formula, symmetry, case, lab value, method, remark, ΔHf [eV per atom]
Ta2O5 (tantalum(V) oxide), I4/mmm, -, "Ta2O5 (β): formation enthalpy = -489 kcal/mol (powder, 298.15 K, combustion bomb calorimetry)", RPBE, -, -2.58
Ga4Al3As7, Cm, ordered Cm structure with 43% unlike-atom pairs, -, GGA-PBE, -, -0.40
AlPS4 (aluminum thiophosphate), -, freestanding sheet, -, GGA-PBE, doubtful: it includes the strain energy of another functional's geometry, -0.56
BaCaRuO4, I4mm, -, -, GGA-PBE, doubtful: it includes the strain energy of another functional's geometry, -1.99
ordered PbGe0.75Sn0.25, R3m, -, -, GGA-PBE, -, 0.23
Sr3GaNbO7, I4mm, -, -, MACE-MPA-0 (machine-learned potential), -, -2.80
NaAg4P2, R-3m, -, -, GGA-PBEsol, -, -0.01
Zn2PCl, P3m1, -, -, PBE+D3(BJ), -, -0.45